RPBE run on Ti diffusion along the Σ17 (530)[001] symmetric tilt grain boundary in bcc Mo (remark: the same calculation in r2SCAN missed its lab check) finished: Ti–V pair migration energy along [001] (Mo sites) = 1.68 eV, Ti–V pair migration energy along [3-50] (Mo sites) = 1.72 eV, Em of the Ti interstitial/interstitialcy along [001] = 1.21 eV